Simulation summary

## In2Y4O (I4/mmm)
r²SCAN results
DOS within ~0.4 eV of E_F: 0.475 states/eV per atom

## Ir3Ti4 (P6_3/m), neutral Ir on the Ti site (next to 5 Ir and 7 Ti), 28-atom supercell
r²SCAN results
DOS within ~0.4 eV of E_F: 0.618 states/eV per atom

## Mg2Au3Bi (P4/mmm), Ge substituting for Bi, 1 in 4
MS1 results
DOS within ~0.4 eV of E_F: 0.355 states/eV per atom

## IrLa6Te2 (P31m), neutral La self-interstitial, 27-atom supercell
GGA-PBEsol results
DOS within ~0.4 eV of E_F: 0.994 states/eV per atom

## MoTiW2Te8 (P1), neutral W-site vacancy, 24-atom supercell
DFT-LDA results
DOS within ~0.4 eV of E_F: 0.715 states/eV per atom

## Ta4AlC3 (P63/mmc), F substituting for C (site 2 of 2), 16.7% F
optB88-vdW results
DOS within ~0.4 eV of E_F: 0.424 states/eV per atom

## Co3Al (Fm-3m)
HSE results
DOS within ~0.4 eV of E_F: 0.391 states/eV per atom
spin polarisation near the Fermi level: -43.67 %
maximum local spin moment: 2.293 μ_B

## TiZrN (C2/m), neutral Zr-site vacancy, 36-atom supercell
HSE03 results
DOS within ~0.4 eV of E_F: 0.547 states/eV per atom

## Au6Cu (I4/mmm)
r²SCAN results
remark: doubtful: the cells may differ in a second way, such as a distortion that only some of them made, so their differences needn't come from the stated change
DOS within ~0.4 eV of E_F: 0.282 states/eV per atom

## PtZnCaGe2 (I-4m2)
GGA-PBEsol results
DOS within ~0.4 eV of E_F: 0.335 states/eV per atom

## Ni13Cu3 (Amm2), Co substituting for Ni (site 2 of 7), 1 in 26
GGA-PBEsol results
DOS within ~0.4 eV of E_F: 1.397 states/eV per atom
spin polarisation near the Fermi level: -56.85 %
total spin magnetic moment of the cell: 15.39 μ_B
maximum local spin moment: 1.766 μ_B

## UOSe (P4/nmm)
PBEsol+SOC results
remark: doubtful
DOS within ~0.4 eV of E_F: 1.599 states/eV per atom

## zirconium digermanide (P6_222)
MS-B86bl results
DOS within ~0.4 eV of E_F: 0.425 states/eV per atom

## Sn3Se4 (R-3m)
optPBE-vdW results
DOS within ~0.4 eV of E_F: 0.463 states/eV per atom

## ZnCuTi6 (P4/mmm)
r²SCAN+SOC results
DOS within ~0.4 eV of E_F: 1.260 states/eV per atom

## InTiY2N (P4/mmm), vanadium-on-Ti substitution, with 16.7% vanadium
r²SCAN results
DOS within ~0.4 eV of E_F: 0.407 states/eV per atom
spin polarisation near the Fermi level: 9.94 %
total spin magnetic moment of the cell: 11.67 μ_B
maximum local spin moment: 2.104 μ_B